CaLaS2 in P4/mmm by PBEsol -> stiffness matrix element C13 22.94 GPa, stiffness matrix element C33 177.7 GPa, stiffness matrix element C44 29.10 GPa, Voigt-Reuss-Hill Poisson ratio ν_VRH 0.257, polycrystalline P-wave velocity 5.617 km s⁻¹, transverse elastic wave velocity in the polycrystal 3.211 km s⁻¹